Simulation summary

compound	case	functional	remark	thermochemical onset at 0 K [eV]
gas-phase dissociative electron attachment e⁻ + ZrCl3(dmae) → ZrCl3 + dmae⁻	dmae: 2-dimethylaminoethoxo	r2SCAN-D4//ωB97X-D3(BJ)	not checked against measurements	3.70